Computed values

Within r²SCAN, Ba5Sb2O2 (space group Amm2) is found to have a magnetization M of 0.0 μB per atom.
Al3 Cu1 Ni1 (space group P3m1) was studied in r²SCAN, where its magnetization M equals 0.0 μB per atom.
Within HSE06, Ba6 Hf1 O18 Sn5 (space group P3̄m1) is found to have a magnetization M of 0.0 μB per atom.
B4 Ga18 Gd1 N24 Y1 (space group P1) was studied in r²SCAN (remark: the magnetic order is undecided), where its magnetization M equals 0.1 μB per atom.
Within r²SCAN, Co6 Pt2 Si1 (space group Cmcm) is found to have a magnetization M of 1.3 μB per atom.
Within PBEsol, O3 Ta1 Tl1 (space group Pm3̄m) is found to have a magnetization M of 0.0 μB per atom.
Within r2SCAN+rVV10, Nb4 S1 Se1 (space group P4mm) is found to have a magnetization M of 0.0 μB per atom.
zinc chromate (ZnCrO₄) (space group I4̄) was studied in r2SCAN+rVV10, where its magnetization M equals 0.0 μB per atom.
As3 In1 O9 (space group P6₃/m) was studied in r²SCAN, where its magnetization M equals 0.0 μB per atom.
Si1 Ta2 Te6 W1 (space group Pnma) was studied in r2SCAN+rVV10, where its magnetization M equals 0.0 μB per atom.
Ca2 O7 Ti4 (space group I4/mmm) was studied in r²SCAN (remark: the magnetic order is undecided), where its magnetization M equals 0.1 μB per atom.
Within HSE06, Cu1 Hf2 O18 V6 (space group P1̄) is found to have a magnetization M of 0.0 μB per atom.
Within r2SCAN+rVV10, Ca1 I4 Sr1 (space group P2₁2₁2₁) is found to have a magnetization M of 0.0 μB per atom.
Within r2SCAN+rVV10, As1 B2 P1 (space group Cmmm) is found to have a magnetization M of 0.0 μB per atom.
Within r2SCAN+rVV10, chalcopyrite AgAlSe2 (space group I-42d) is found to have a magnetization M of 0.0 μB per atom.
Within r²SCAN, Cu3 Li1 Pt2 (space group Pmmm) is found to have a magnetization M of 0.0 μB per atom.